{"compound": "Al5PAs4", "space_group": "R3m", "system": "neutral Al vacancy (site 5 of 5), 30-atom cell", "method": "PBEsol+D3", "remark": "doubtful: the moment doesn't fit the electron count, so bands are partly filled on this k-mesh", "total magnetic moment per cell [μ_B]": 0.687, "maximum local spin moment [μ_B]": 0.412}
{"compound": "GaCuSiO4", "space_group": "Cc", "system": "Mn_Cu center, 1 in 6", "method": "r²SCAN", "remark": "doubtful: the moment doesn't fit the electron count, so bands are partly filled on this k-mesh", "total magnetic moment per cell [μ_B]": 4.781, "maximum local spin moment [μ_B]": 3.994}
{"compound": "diamond-cubic germanium", "space_group": "Fd-3m", "system": "V_Ge^{×} center, 32-atom cell", "method": "GGA-PBEsol", "remark": "doubtful: the moment doesn't fit the electron count, so bands are partly filled on this k-mesh", "total magnetic moment per cell [μ_B]": 0.618, "maximum local spin moment [μ_B]": 0.027}
{"compound": "Al4P3Sb", "space_group": "R3m", "system": "Al_P^{×} center (site 2 of 3), 32-atom cell", "method": "GGA-PBE", "remark": "doubtful: the moment doesn't fit the electron count, so bands are partly filled on this k-mesh", "total magnetic moment per cell [μ_B]": 1.111, "maximum local spin moment [μ_B]": 0.119}